First-principles data

With MACE-MPA-0 (machine-learned potential), we obtain for CNa₄SeSr [No. 187] (remark: doubtful: it relaxed to a cell whose proportions differ from the given one's by over 8%) an E_form of 0.09 eV/atom.
With LAK, we obtain for Ti2CrN3 [I4/mmm] an E_form of -1.45 eV/atom.
With DFT-HSE06, we obtain for Co2Sb3 [R-3c] (remark: doubtful: it includes the strain energy of another functional's geometry) an E_form of 0.03 eV/atom.
Calculations on As₂Hf₆TiZr [No. 123] with AM05 (remark: doubtful: it includes the strain energy of another functional's geometry) yield an E_form of 0.14 eV/atom.
With TPSS, we obtain for Ir₅V₄W [No. 123] an E_form of -0.45 eV/atom.
With SevenNet-l3i5 (machine-learned potential), we obtain for La₂O₆SrTa [No. 148] an E_form of -3.04 eV/atom.
Calculations on La2YIn3S6 [C2/m] with DFT (LDA) (remark: doubtful: it includes the strain energy of another functional's geometry) yield an E_form of -1.46 eV/atom.
With r²SCAN-L, we obtain for Pt₃SnTe₈ [No. 164] (remark: doubtful: it includes the strain energy of another functional's geometry) an E_form of -0.31 eV/atom.
With DFT-PBEsol, we obtain for Pb5MgSe6 [C2/m] an E_form of -0.64 eV/atom.
Calculations on Ag₃Cu₄In₃Sn₂ [No. 160] with DFT-PBEsol yield an E_form of 0.07 eV/atom.
Calculations on Fe2AlB2 [Cmmm] with RPA@PBEsol (remark: doubtful: it includes the strain energy of another functional's geometry) yield an E_form of -0.29 eV/atom.
Calculations on HgPb₄STe₄ [No. 107] with DFT-r2SCAN yield an E_form of -0.39 eV/atom.
With DFT (LDA), we obtain for Ga₂RuZr₆ [No. 189] an E_form of -0.47 eV/atom.
Calculations on ordered Hf₀.₇₅Ti₀.₂₅P [No. 187] with DFT-r2SCAN yield an E_form of -1.40 eV/atom.
With DFT-PBEsol, we obtain for Ti2MnPt2CoAl2 [C2] (remark: not the ground state) an E_form of -0.75 eV/atom.
Calculations on AgCuIr₄ [No. 38] with PET-OMat-S (machine-learned potential) yield an E_form of 0.32 eV/atom.